Relaxed structures from a DFT study of an O vacancy near the interface of Al2O3 on Ge(001)

They can include metastable forms and reference structures, such as a clean host or a free molecule. Learned potentials proposed many of the starting structures, and made any amorphous part.

A reaction's end (Al52Ge96H5O89, charge +1), relaxed in r2SCAN:
242
Lattice="11.3521 0 0 0 11.3521 0 0.9681 0.4424 29.8057" pbc="T T T"
O 8.524 8.756 0.084
Ge 5.005 10.605 0.43
Ge 2.046 1.962 0.503
Ge 4.381 4.227 0.507
Ge 7.466 1.433 0.695
Ge 10.566 4.909 0.721
Ge 1.059 6.555 0.814
Ge 7.448 7.465 0.86
Ge 9.876 9.734 0.887
Ge 3.333 0.344 1.897
Ge 5.963 2.945 1.927
Ge 0.263 3.047 1.882
Ge 3.053 5.751 1.959
Ge 5.806 8.827 1.974
Ge 8.831 5.873 2.111
Ge 0.229 8.489 2.075
Ge 8.748 0.077 2.196
Ge 1.727 10.153 3.216
Ge 4.434 7.284 3.321
Ge 10.253 1.585 3.371
Ge 1.718 4.318 3.447
Ge 7.31 4.438 3.369
Ge 4.609 1.623 3.505
Ge 7.302 10.024 3.543
Ge 10.164 7.259 3.623
Ge 0.328 0.172 4.76
Ge 8.77 3.003 4.769
Ge 5.898 5.889 4.765
Ge 3.052 8.714 4.751
Ge 5.951 0.157 4.907
Ge 3.123 2.975 4.894
Ge 0.284 5.768 4.861
Ge 8.738 8.674 4.968
Ge 10.176 4.39 6.242
Ge 4.511 4.471 6.232
Ge 1.659 7.28 6.221
Ge 4.478 10.086 6.231
Ge 10.211 10.153 6.231
Ge 1.69 1.554 6.271
Ge 7.381 1.604 6.261
Ge 7.299 7.233 6.29
Ge 5.928 3.038 7.635
Ge 8.755 5.811 7.649
Ge 3.086 5.874 7.649
Ge 11.584 8.693 7.637
Ge 3.097 0.141 7.673
Ge 8.796 0.195 7.678
Ge 11.591 2.986 7.657
Ge 5.889 8.689 7.664
Ge 4.513 1.599 9.058
Ge 10.192 1.603 9.11
Ge 1.657 4.436 9.063
Ge 7.342 4.42 9.072
Ge 4.482 7.284 9.08
Ge 10.151 7.268 9.052
Ge 1.654 10.097 9.057
Ge 7.329 10.116 9.065
Ge 5.931 5.872 10.447
Ge 5.941 0.214 10.497
Ge 11.629 0.177 10.478
Ge 3.059 2.983 10.477
Ge 8.729 3.002 10.495
Ge 11.582 5.869 10.477
Ge 3.045 8.689 10.472
Ge 8.726 8.673 10.479
Ge 4.518 4.434 11.809
Ge 10.169 10.124 11.824
Ge 4.436 10.15 11.838
Ge 10.143 4.442 11.867
Ge 1.62 7.319 11.919
Ge 7.284 7.275 11.934
Ge 1.654 1.577 11.966
Ge 7.358 1.603 11.975
Ge 3.097 5.836 13.189
Ge 11.47 2.97 13.307
Ge 5.883 3.071 13.312
Ge 8.72 5.814 13.316
Ge 5.827 8.775 13.262
Ge 11.562 8.808 13.316
Ge 8.854 11.509 13.318
Ge 3.082 11.478 13.396
Ge 1.672 4.398 14.547
Ge 7.241 10.223 14.636
Ge 4.673 1.474 14.741
Ge 4.386 7.308 14.655
Ge 10.115 7.348 14.652
Ge 7.438 4.284 14.813
Ge 10.279 1.484 14.891
Ge 1.473 10.27 14.897
Ge 11.655 5.929 15.844
Ge 6.185 6.116 15.81
Ge 2.926 2.77 15.89
Ge 8.478 8.632 15.991
Ge 8.285 2.299 16.091
Ge 2.632 8.431 16.083
Ge 6.406 0.53 16.245
Ge 11.742 0.435 16.711
O 7.351 7.267 16.651
O 1.344 7.139 16.881
O 1.698 1.942 17.015
H 10.961 5.188 17.002
O 3.37 3.653 17.425
O 5.476 5.97 17.522
O 3.317 9.094 17.527
O 8.945 9.479 17.471
O 6.232 3.361 17.639
O 8.754 2.537 17.899
Al 4.899 4.34 18.02
O 6.187 9.138 18.1
H 5.33 1.238 18.239
Al 6.38 7.306 18.389
Al 1.813 3.175 18.461
Al 1.026 6.729 18.621
Al 4.518 9.073 18.717
O 1.725 5.099 18.833
Al 7.845 9.393 18.811
Al 7.154 2.536 18.884
O 11.425 3.151 18.883
O 5.714 1.352 19.126
O 7.911 7.607 19.301
Al 9.896 2.274 19.353
O 10.718 6.228 19.351
O 4.989 7.627 19.606
O 4.432 4.615 19.662
O 1.583 7.964 19.654
H 10.597 11.256 19.656
O 4.317 10.398 19.896
Al 11.214 4.585 20.033
O 8.301 1.609 20.082
Al 9.491 7.366 20.067
O 10.22 8.957 20.15
O 7.435 10.534 20.069
Al 5.827 11.289 20.129
O 10.704 0.705 20.199
O 2.488 2.978 20.174
O 6.948 3.616 20.304
Al 2.762 4.854 20.31
O 9.784 3.677 20.577
Al 11.86 8.796 20.699
Al 5.513 4.29 21.003
O 1.357 10.384 21.049
Al 3.121 10.368 21.224
O 1.077 4.998 21.284
O 3.257 6.283 21.297
Al 8.312 3.223 21.441
Al 4.764 7.357 21.368
Al 8.007 0.35 21.464
O 5.845 5.901 21.561
Al 11.667 0.375 21.687
O 6.19 0.589 21.728
O 9.028 6.886 21.738
Al 2.708 2.365 21.861
O 3.452 0.613 22.012
O 4.525 3.273 22.047
O 3.596 8.853 22.024
Al 1.716 6.447 22.127
O 11.696 7.631 22.092
O 6.38 8.165 22.149
O 0.966 1.852 22.298
Al 7.328 6.52 22.279
O 8.658 1.713 22.451
O 7.801 4.511 22.551
O 8.27 10.348 22.728
Al 4.968 0.633 23.006
Al 10.215 7.159 23.042
O 11.161 10.903 23.171
Al 6.779 9.446 23.277
O 2.566 3.202 23.496
O 5.219 10.326 23.616
Al 4.294 3.464 23.824
O 2.087 6.341 23.773
Al 3.888 9.043 23.779
O 7.475 6.455 24.039
Al 9.652 10.263 23.974
Al 0.889 2.651 24.068
Al 8.836 1.86 24.187
Al 7.226 4.591 24.204
O 10.51 5.815 24.194
O 9.929 8.483 24.159
O 4.858 1.817 24.288
O 10.297 2.857 24.35
O 4.569 7.637 24.422
O 5.355 4.77 24.494
O 7.374 2.761 24.608
O 2.614 10.014 24.603
Al 1.022 10.886 24.574
Al 0.863 5.859 24.797
O 7.139 9.041 24.981
O 9.005 11.613 24.964
O 1.306 1.198 25.061
O 12.164 4.163 25.222
Al 10.027 4.356 25.376
Al 4.938 6.32 25.452
Al 7.699 7.394 25.483
O 11.227 10.03 25.597
O 8.246 4.683 25.735
Al 5.197 1.46 26.048
Al 10.74 8.253 25.982
O 12.045 6.983 26.14
O 6.586 11.7 26.187
O 3.738 0.561 26.414
Al 7.332 3.23 26.388
Al 6.458 9.956 26.403
Al 3.248 10.132 26.383
O 6.372 6.804 26.521
O 9.106 7.624 26.475
O 2.773 3.08 26.648
O 3.785 5.857 26.708
Al 8.411 11.689 26.74
Al 2.153 1.418 26.798
O 5.658 2.98 26.806
O 2.777 8.486 26.949
O 8.494 2.127 27.005
Al 0.924 3.791 27.008
O 4.88 9.592 26.969
O 10.465 3.996 27.061
O 1.722 10.944 27.234
Al 2.169 6.818 27.279
O 7.97 9.967 27.375
O 11.965 2.127 27.536
Al 11.295 10.565 27.467
O 10.016 11.734 27.541
Al 3.487 4.329 27.611
O 10.764 8.899 27.695
Al 10.154 2.25 27.805
O 1.789 5.074 27.854
Al 9.034 8.667 28.025
Al 6.415 6.793 28.327
Al 3.883 8.59 28.452
O 2.67 1.34 28.948
O 6.248 5.16 28.904
O 8.013 7.451 28.925
H 5.517 10.573 28.882
O 2.559 7.312 28.972
Al 2.149 11.031 29.021
H 10.955 5.11 29.145
O 5.264 7.786 29.071
O 11.778 10.825 29.317
O 3.954 3.768 29.356
O 9.647 2.572 29.471
O 3.298 9.896 29.463
O 7.308 0.768 29.655

A reaction's end (Al52Ge96H5O89, charge +1), relaxed in HSE06:
242
Lattice="11.3521 0 0 0 11.3521 0 0.9681 0.4424 29.8057" pbc="T T T"
O 8.522 8.762 0.075
Ge 5.01 10.58 0.438
Ge 2.052 1.958 0.508
Ge 4.386 4.237 0.48
Ge 7.469 1.43 0.687
Ge 10.585 4.896 0.732
Ge 1.066 6.557 0.811
Ge 7.461 7.467 0.826
Ge 9.872 9.725 0.867
Ge 3.339 0.33 1.893
Ge 5.966 2.948 1.911
Ge 0.29 3.046 1.903
Ge 3.068 5.752 1.948
Ge 5.829 8.814 1.981
Ge 8.838 5.873 2.098
Ge 0.231 8.49 2.069
Ge 8.764 0.078 2.188
Ge 1.741 10.144 3.213
Ge 4.454 7.274 3.322
Ge 10.274 1.576 3.373
Ge 7.323 4.43 3.36
Ge 4.622 1.617 3.495
Ge 1.744 4.323 3.451
Ge 7.326 10.019 3.542
Ge 10.175 7.251 3.618
Ge 0.348 0.161 4.763
Ge 8.788 2.996 4.765
Ge 5.917 5.877 4.767
Ge 3.069 8.705 4.75
Ge 5.97 0.152 4.902
Ge 3.145 2.969 4.895
Ge 0.303 5.765 4.859
Ge 8.758 8.667 4.971
Ge 10.198 4.38 6.24
Ge 4.538 4.457 6.24
Ge 1.681 7.27 6.224
Ge 4.501 10.076 6.231
Ge 10.236 10.139 6.236
Ge 1.714 1.546 6.273
Ge 7.404 1.593 6.26
Ge 7.32 7.222 6.292
Ge 5.956 3.023 7.644
Ge 0.257 8.681 7.645
Ge 3.123 0.131 7.676
Ge 8.82 0.18 7.68
Ge 0.263 2.977 7.66
Ge 8.779 5.8 7.653
Ge 3.111 5.863 7.653
Ge 5.912 8.677 7.67
Ge 4.545 1.581 9.068
Ge 10.218 1.589 9.111
Ge 1.684 4.425 9.07
Ge 7.372 4.405 9.082
Ge 4.509 7.268 9.092
Ge 10.175 7.255 9.06
Ge 1.684 10.082 9.063
Ge 7.358 10.099 9.073
Ge 5.974 0.194 10.509
Ge 11.657 0.163 10.481
Ge 3.093 2.972 10.484
Ge 8.76 2.981 10.504
Ge 5.962 5.856 10.46
Ge 11.611 5.86 10.484
Ge 8.747 8.65 10.496
Ge 3.075 8.678 10.485
Ge 4.556 4.412 11.827
Ge 10.199 10.111 11.83
Ge 10.175 4.428 11.87
Ge 1.651 7.306 11.931
Ge 4.486 10.118 11.857
Ge 1.694 1.553 11.966
Ge 7.388 1.587 11.99
Ge 7.314 7.245 11.961
Ge 3.129 5.82 13.199
Ge 11.538 2.979 13.295
Ge 5.919 3.05 13.338
Ge 8.755 5.775 13.337
Ge 5.868 8.745 13.303
Ge 11.564 8.773 13.327
Ge 8.862 11.465 13.331
Ge 3.158 11.49 13.395
Ge 1.722 4.387 14.577
Ge 4.429 7.253 14.685
Ge 10.118 7.328 14.677
Ge 7.256 10.212 14.688
Ge 4.727 1.458 14.792
Ge 10.204 1.588 14.842
Ge 7.467 4.257 14.848
Ge 1.627 10.16 14.853
Ge 11.709 5.937 15.847
Ge 2.998 2.783 15.942
Ge 6.204 6.059 15.882
Ge 8.478 8.599 16.022
Ge 8.241 2.263 16.179
Ge 2.727 8.374 16.157
Ge 0.534 0.54 16.3
Ge 6.388 0.464 16.364
O 7.33 7.269 16.651
O 1.433 7.095 16.893
O 1.698 1.895 16.971
H 11.035 5.217 17.037
O 3.382 3.573 17.523
O 3.459 9.166 17.502
O 9.082 9.359 17.464
O 6.124 3.191 17.6
O 5.556 5.894 17.589
H 11.367 11.348 17.637
O 8.754 2.461 17.944
Al 4.936 4.291 18.149
O 6.384 9.159 18.233
Al 6.418 7.323 18.433
Al 1.812 3.129 18.53
Al 0.991 6.628 18.625
H 5.054 1.289 18.749
Al 4.676 9.17 18.693
Al 7.115 2.521 18.885
O 1.727 5.02 18.855
O 11.437 2.979 19.001
Al 8.259 9.254 19.003
O 5.804 1.265 19.345
O 7.939 7.428 19.328
O 10.71 6.066 19.374
Al 9.869 2.152 19.518
O 4.953 7.659 19.549
O 1.404 8 19.528
O 4.495 4.629 19.78
O 4.417 10.412 19.928
O 9.997 8.824 19.996
O 8.171 1.685 20.133
O 6.978 3.786 20.114
Al 11.208 4.454 20.107
Al 9.474 7.128 20.117
O 7.707 10.53 20.082
O 2.531 2.939 20.19
Al 2.809 4.815 20.35
Al 6.052 11.135 20.274
Al 11.689 8.859 20.549
O 10.314 0.619 20.559
O 9.748 3.634 20.655
O 1.313 10.399 20.943
Al 5.702 4.384 21.172
O 3.139 6.371 21.205
Al 3.107 10.391 21.172
O 1.08 4.936 21.303
Al 4.617 7.439 21.291
Al 8.583 11.636 21.32
Al 8.188 3.146 21.383
O 5.775 6.102 21.605
Al 11.626 0.377 21.689
O 8.924 6.826 21.789
Al 2.728 2.352 21.883
O 11.518 7.616 21.905
O 3.449 0.605 22.014
Al 1.593 6.49 22.028
O 3.574 8.897 22.021
O 6.237 11.467 21.987
O 4.538 3.324 22.055
O 6.357 8.447 22.094
O 0.991 1.84 22.295
Al 7.175 6.887 22.294
O 8.626 1.712 22.449
O 7.289 4.245 22.45
O 8.519 10.339 22.68
Al 10.163 7.136 23.04
Al 4.905 0.554 23.083
Al 6.794 9.815 23.131
O 11.249 10.876 23.195
O 2.569 3.206 23.497
O 1.907 6.501 23.682
Al 4.294 3.453 23.819
Al 3.874 9.018 23.8
O 5.122 10.326 23.853
O 7.447 6.438 23.972
Al 9.742 10.254 24.022
Al 0.885 2.649 24.051
Al 8.817 1.846 24.161
Al 7.136 4.569 24.162
O 10.46 5.786 24.177
O 9.992 8.45 24.171
O 4.83 1.811 24.293
O 10.285 2.854 24.341
O 4.503 7.562 24.376
O 5.309 4.759 24.535
O 7.364 2.735 24.62
O 2.588 9.985 24.631
Al 1.042 10.886 24.597
Al 0.815 5.873 24.769
O 7.161 9.117 24.846
O 9.008 11.613 24.961
O 1.312 1.208 25.059
O 0.823 4.178 25.193
Al 9.98 4.344 25.353
Al 7.657 7.463 25.388
Al 4.914 6.314 25.458
O 11.187 10.048 25.589
O 8.204 4.681 25.678
Al 10.716 8.237 25.961
Al 5.18 1.468 26.052
O 12.025 6.974 26.139
O 6.575 11.724 26.166
Al 6.433 9.974 26.286
O 3.721 0.571 26.44
Al 7.32 3.219 26.363
O 9.053 7.64 26.422
Al 3.253 10.136 26.373
O 6.357 6.86 26.474
O 2.753 3.085 26.659
O 3.773 5.863 26.728
Al 8.394 11.695 26.716
Al 2.127 1.426 26.778
O 5.653 2.978 26.812
O 4.885 9.592 26.939
O 8.477 2.131 27.015
Al 0.904 3.801 26.978
O 10.446 4.003 27.031
O 2.774 8.488 26.951
O 1.694 10.948 27.213
Al 2.151 6.823 27.277
O 7.93 9.97 27.315
Al 11.262 10.561 27.45
O 11.941 2.138 27.514
O 9.99 11.733 27.547
Al 3.455 4.335 27.616
O 10.72 8.894 27.667
Al 10.136 2.253 27.79
O 1.766 5.077 27.85
Al 8.985 8.676 27.96
Al 6.401 6.817 28.285
Al 3.879 8.598 28.433
O 6.244 5.189 28.887
O 7.998 7.471 28.905
H 5.537 10.527 28.893
O 2.619 1.346 28.976
O 2.542 7.32 28.971
Al 2.133 11.03 28.99
O 5.249 7.783 29.059
H 10.973 5.074 29.16
O 11.769 10.794 29.297
O 3.948 3.769 29.365
O 3.295 9.911 29.436
O 9.64 2.571 29.463
O 7.298 0.758 29.695

A reaction's end (Al52Ge96H5O89, charge +1), relaxed in HSE06:
242
Lattice="11.3521 0 0 0 11.3521 0 0.9681 0.4424 29.8057" pbc="T T T"
O 8.532 8.749 0.078
Ge 2.04 1.965 0.511
Ge 4.368 4.231 0.513
Ge 4.995 10.595 0.453
Ge 7.452 1.434 0.69
Ge 10.57 4.91 0.735
Ge 1.058 6.564 0.814
Ge 7.453 7.47 0.851
Ge 9.873 9.733 0.875
Ge 3.323 0.344 1.906
Ge 5.954 2.947 1.929
Ge 0.27 3.053 1.9
Ge 3.05 5.757 1.964
Ge 5.816 8.827 1.988
Ge 8.827 5.877 2.113
Ge 0.225 8.496 2.076
Ge 8.75 0.083 2.188
Ge 1.724 10.156 3.221
Ge 4.436 7.287 3.326
Ge 10.253 1.588 3.374
Ge 7.305 4.439 3.369
Ge 4.604 1.627 3.51
Ge 1.72 4.328 3.457
Ge 7.309 10.033 3.547
Ge 10.161 7.264 3.624
Ge 0.326 0.174 4.764
Ge 8.768 3.006 4.769
Ge 5.897 5.891 4.769
Ge 3.051 8.718 4.754
Ge 5.951 0.163 4.91
Ge 3.123 2.981 4.901
Ge 0.282 5.775 4.865
Ge 8.739 8.681 4.973
Ge 10.174 4.394 6.243
Ge 4.512 4.476 6.239
Ge 1.659 7.286 6.225
Ge 4.477 10.091 6.233
Ge 10.212 10.158 6.238
Ge 1.688 1.559 6.275
Ge 7.38 1.609 6.264
Ge 7.298 7.238 6.292
Ge 5.928 3.042 7.641
Ge 11.584 8.698 7.643
Ge 3.096 0.146 7.675
Ge 8.795 0.199 7.682
Ge 11.589 2.991 7.66
Ge 8.754 5.816 7.651
Ge 3.084 5.879 7.653
Ge 5.888 8.694 7.667
Ge 4.512 1.603 9.062
Ge 10.19 1.609 9.114
Ge 1.655 4.441 9.067
Ge 7.341 4.426 9.076
Ge 4.48 7.29 9.084
Ge 10.149 7.272 9.056
Ge 1.653 10.102 9.061
Ge 7.327 10.12 9.07
Ge 5.93 5.879 10.45
Ge 5.94 0.218 10.501
Ge 11.629 0.184 10.481
Ge 3.056 2.987 10.481
Ge 8.726 3.007 10.499
Ge 11.581 5.875 10.481
Ge 3.042 8.693 10.477
Ge 8.724 8.676 10.484
Ge 4.516 4.441 11.809
Ge 10.169 10.13 11.826
Ge 4.435 10.154 11.841
Ge 10.142 4.448 11.87
Ge 1.616 7.324 11.925
Ge 7.282 7.279 11.942
Ge 1.653 1.582 11.971
Ge 7.356 1.608 11.979
Ge 3.094 5.839 13.193
Ge 11.469 2.977 13.309
Ge 5.88 3.08 13.309
Ge 8.72 5.817 13.321
Ge 5.824 8.777 13.269
Ge 11.56 8.815 13.322
Ge 8.855 11.516 13.321
Ge 3.08 11.481 13.397
Ge 1.668 4.403 14.553
Ge 7.241 10.231 14.635
Ge 4.668 1.486 14.733
Ge 4.381 7.31 14.66
Ge 10.109 7.357 14.657
Ge 7.433 4.289 14.814
Ge 10.276 1.492 14.891
Ge 1.475 10.274 14.902
Ge 11.66 5.946 15.848
Ge 6.182 6.121 15.822
Ge 2.925 2.777 15.901
Ge 8.469 8.636 15.997
Ge 8.279 2.304 16.094
Ge 2.636 8.435 16.093
Ge 6.399 0.541 16.235
O 7.341 7.279 16.648
Ge 11.741 0.445 16.713
O 1.355 7.144 16.881
O 1.701 1.951 17.017
H 10.97 5.216 17.018
O 3.379 3.653 17.43
O 5.494 5.96 17.532
O 3.336 9.088 17.53
O 8.942 9.476 17.472
O 6.239 3.354 17.647
O 8.755 2.53 17.899
Al 4.909 4.331 18.03
O 6.198 9.139 18.115
H 5.38 1.192 18.22
Al 6.388 7.307 18.394
Al 1.818 3.178 18.466
Al 1.025 6.721 18.619
Al 4.53 9.07 18.723
O 1.729 5.096 18.829
Al 7.86 9.385 18.82
Al 7.16 2.526 18.887
O 11.428 3.152 18.884
O 5.734 1.327 19.115
O 10.719 6.221 19.349
O 7.921 7.599 19.299
Al 9.899 2.276 19.354
O 4.999 7.624 19.608
H 10.628 11.272 19.648
O 4.434 4.61 19.667
O 1.576 7.954 19.651
O 4.327 10.389 19.904
Al 11.217 4.582 20.029
O 8.312 1.604 20.082
Al 9.497 7.357 20.07
O 10.221 8.946 20.142
O 7.448 10.528 20.075
Al 5.839 11.275 20.128
O 10.723 0.711 20.2
O 2.489 2.981 20.178
O 6.943 3.597 20.311
Al 2.762 4.852 20.308
O 9.783 3.677 20.571
Al 11.857 8.79 20.692
Al 5.515 4.284 21.007
O 1.364 10.374 21.046
Al 3.128 10.36 21.227
O 1.08 4.999 21.273
O 3.257 6.282 21.293
Al 8.314 3.219 21.437
Al 4.766 7.351 21.368
Al 8.01 0.347 21.465
O 5.845 5.897 21.559
Al 11.685 0.372 21.686
O 6.194 0.576 21.726
O 9.027 6.885 21.74
Al 2.718 2.363 21.863
O 3.457 0.607 22.008
O 4.527 3.267 22.048
O 3.6 8.848 22.03
Al 1.712 6.447 22.114
O 11.688 7.625 22.082
O 6.38 8.154 22.154
O 0.982 1.845 22.302
Al 7.328 6.512 22.279
O 8.661 1.711 22.445
O 7.797 4.513 22.54
O 8.274 10.342 22.725
Al 4.97 0.623 23
Al 10.215 7.155 23.04
O 11.176 10.901 23.168
Al 6.783 9.439 23.273
O 2.576 3.195 23.498
O 5.223 10.318 23.61
Al 4.304 3.452 23.823
O 2.07 6.341 23.759
Al 3.894 9.037 23.784
O 7.472 6.447 24.038
Al 9.664 10.26 23.961
Al 0.899 2.647 24.067
Al 8.845 1.858 24.179
Al 7.227 4.587 24.194
O 10.508 5.814 24.192
O 9.938 8.483 24.154
O 4.861 1.803 24.282
O 10.305 2.854 24.338
O 4.559 7.627 24.431
O 5.354 4.761 24.496
O 7.378 2.757 24.581
O 2.624 10.018 24.606
Al 1.031 10.887 24.578
Al 0.858 5.861 24.793
O 9.015 11.607 24.946
O 7.133 9.03 24.977
O 1.312 1.198 25.061
O 12.163 4.163 25.215
Al 10.028 4.347 25.363
Al 4.932 6.31 25.457
Al 7.689 7.385 25.482
O 11.231 10.028 25.59
O 8.248 4.67 25.719
Al 5.204 1.448 26.043
Al 10.733 8.253 25.97
O 12.045 6.993 26.128
O 6.593 11.69 26.168
O 3.735 0.572 26.423
Al 7.34 3.212 26.357
Al 6.457 9.951 26.393
Al 3.249 10.141 26.384
O 6.367 6.796 26.522
O 9.099 7.622 26.466
O 2.76 3.09 26.671
O 3.775 5.858 26.714
Al 8.419 11.677 26.712
Al 2.147 1.425 26.8
O 5.682 2.956 26.793
O 8.508 2.113 26.958
Al 0.913 3.793 27
O 10.459 3.993 27.048
O 2.777 8.495 26.952
O 4.879 9.602 26.96
O 1.718 10.951 27.228
Al 2.159 6.832 27.276
O 7.969 9.965 27.36
O 11.954 2.129 27.526
Al 11.291 10.561 27.456
O 10.013 11.728 27.53
Al 3.446 4.35 27.631
O 10.752 8.899 27.679
Al 10.146 2.245 27.789
O 1.763 5.089 27.847
Al 9.027 8.665 28.011
Al 6.404 6.797 28.328
Al 3.872 8.596 28.45
O 6.238 5.175 28.924
O 8.003 7.462 28.924
H 5.513 10.547 28.909
O 2.641 1.347 28.965
O 2.548 7.317 28.97
Al 2.14 11.035 29.013
O 5.253 7.792 29.061
H 10.958 5.097 29.161
O 11.773 10.81 29.305
O 9.608 2.567 29.442
O 3.936 3.777 29.367
O 3.29 9.905 29.454
O 7.28 0.768 29.688
